Calculations on rhombohedral Mo3MnSe8 (space group R-3m, No. 166) with r²SCAN+rVV10 yield a density of 6.377 g/cm³, a mean distance to the nearest neighbour of 2.527 Å, a lattice constant a of 6.821 Å, a lattice constant c of 18.89 Å and a mean distance from the Mo site to its 6 nearest neighbours of 2.550 Å.
Calculations on tetragonal Hf5Mn4Fe (space group P4/mmm, No. 123) with DFT-r2SCAN (remark: doubtful) yield a formation energy of 0.0 eV per atom.
With DFT-PBEsol, we obtain for Zr2Ir3CuSi4 (space group P-4m2) (+2% biaxial strain in the (001) plane) a density of states within about 0.2 eV of the Fermi level of 0.461 states/eV per atom and a mean in-plane stress, positive in tension of 2.478 GPa.
With M06-2X, we obtain for chalcostibite CuSbS2 (space group Pnma, No. 62) (uniaxially strained by -3.6% along [010]) a theoretical smallest direct gap of 4.478 eV. As measured, unstrained CuSbS2 (Pnma) has a smallest direct gap of 1.6 eV (300 K, optical absorption).
With DFT-r2SCAN, we obtain for monoclinic Ag4In3Sn3 (space group P2/c, No. 13) a density of 7.907 g/cm³, a mean distance to the nearest neighbour of 2.862 Å, a lattice constant a of 6.304 Å, a lattice constant b of 9.483 Å, a lattice constant c of 7.955 Å and a β of the conventional cell of 90.59 °.
With PET-MAD-S 1.6 (machine-learned potential), we obtain for tetragonal Nb9AsO25 (space group P4/n, No. 85) (uniaxially strained by +3% along [110]) an energy relative to the unstrained cell of 7.002 meV/atom and a uniaxial stress, positive in tension of 5.440 GPa.
With DFT-HSE06, we obtain for hexagonal NbSn2 (space group P6_422, No. 181) a density of states within about 0.2 eV of the Fermi level of 0.434 states/eV per atom.
With DFT-PBEsol, we obtain for orthorhombic Ba2SrCu3In9 (space group Fmm2, No. 42) a volume of 25 Å³ per atom.